DFT results

Cs₃RbPb₄I₁₂ (Pm, No. 6) | MACE-MPA-0 (machine-learned potential) | V/N: 48 A^3/atom